{"formula": "monoclinic zirconia", "case": "oxygen vacancy defect next to a silicon dopant on a zirconium site, lowest-energy structure taken separately for each charge", "xc": "DD-r²SCAN", "remark": "its two charges lie on unlike sites or axes; not checked against measurements", "E(0/+2) - E_VBM [eV]": 4.53, "pressure derivative of the (+2/0) level position above the valence-band maximum [meV/GPa]": 18, "d[EC − ε(+2/0)]/dP [meV/GPa]": -16}
{"formula": "H on N's site in free-standing monolayer h-BN", "xc": "HSE", "remark": "such values missed their lab check", "E(+1/+2) - E_VBM [eV]": -0.50, "(+2/+1) transition level referenced to vacuum [eV]": -7.07, "E(0/+1) - E_VBM [eV]": 0.16, "(+1/0) transition level referenced to vacuum [eV]": -6.41, "E(−1/0) - E_VBM [eV]": 5.50, "(0/-1) transition level referenced to vacuum [eV]": -1.07}